Boron in an interstitial position (B_i) in monoclinic hafnia (P21/c) (charge +2, spin 1/2, about C1 symmetry, nucleus: O with 1 B at 1.48 Å and 3 Hf at 2.20 to 2.26 Å, 1.48 Å from the atom with the most spin) was studied in PBEsol on HSE06 geometries (remark: this charge is never the stable one), where its isotropic hyperfine parameter a for ¹⁷O equals -13.0 MHz, its anisotropic ¹⁷O hyperfine coupling constant b (A∥ = a + 2b) equals -5.48 MHz, its e²qQ/h for ¹⁷O equals -2.93 MHz and its spin density integrated over the atom's Voronoi cell equals 0.038 electrons.

Within detailed balance with unit sticking on rev-vdW-DF2, Al(Me-AMD)I2 adsorbed on Al/Ni-terminated NiAl(110) (Me-amd: N,N'-dimethylacetamidinate) (remark: this method missed its lab check on binding energies; some starts fell apart, so it may be short-lived) is found to have a desorption rate constant at 200 °C, log10(k/s⁻¹) of 2.8, a desorption rate constant at 300 °C, log10(k/s⁻¹) of 5.9 and a desorption rate constant at 400 °C, log10(k/s⁻¹) of 8.0.